Simulation summary

We ran rev-vdW-DF2 on cyclo[C(CC)CCCHCHCH](ads) → CCHCHCHC(C)CC(ads) on Mo(321) (remark: this method missed its lab check) and found that its activation barrier from the adsorbed reactant is 0.88 eV. When the reaction RuH* → Ru* + H* on Ru(0001) is calculated with optB88-vdW//rev-vdW-DF2 (remark: the same calculation in rev-vdW-DF2 missed its lab check), the activation barrier from the adsorbed reactant is 0.16 eV. We ran rev-vdW-DF2 on the decomposition of surface-bound CH$_2$C(O)CHC(CH$_2$)O to surface-bound CH$_2$C(O)CHC(CH)O and hydrogen adatom on Rh(211) (remark: this method missed its lab check) and found that its activation barrier from the adsorbed reactant is 0.58 eV.